tetragonal Mg2Zr2Al (space group I4/mmm) / DFT-HSE06 / density of states within about 0.2 eV of the Fermi level 0.546 states/eV per atom